First-principles data

NbS₃-I / GFN1-xTB (tight binding) (remark: doubtful) / volume 16.2 Å³/atom
YZrSbO6 [P-31m] / PBEsol / volume 13.4 Å³/atom
MnSn₂TaO₈ [Imm2] / r²SCAN / volume 11.6 Å³/atom
Sr₂IrPtGa₄ [Amm2], under biaxial strain of -1.5% in the (001) plane / PET-MAD-S 1.6 (machine-learned potential) / volume 21.3 Å³/atom